First-principles data

Compound, System, Method, Remark, Number of free holes contributed by each dopant atom
ZnTe (space group F-43m) doped with Li to 1.1×10²¹ cm⁻³ (6.25% substitution of Zn), "neutral dopants in a periodic supercell, lattice constants fixed at the undoped r2SCAN+rVV10 values, without SOC", r2SCAN, not checked against measurements, 1
"Li-doped ZnSe (F-43m, 6.9×10²⁰ cm⁻³, 3.12% of Zn sites substituted)", "periodically doped with neutral impurities, r2SCAN cell parameters from before doping, excluding SOC", r2SCAN, not checked against measurements, 1